Simulation summary

When the sublimation Zr2(C6H15NSi)2(NMe2)4(s) → Zr2(C6H15NSi)2(NMe2)4(g) (C6H15NSi has SMILES CC[Si]([N-2])(CC)CC) (molecular crystal, space group P21/c, 2 formula units per primitive cell, hypothetical packing copied from the Ti analogue) is calculated with rev-vdW-DF2 (remark: this method missed its lab check on differences between like compounds), the ΔE_ZPE (gas minus crystal) is -1.2 kJ mol⁻¹.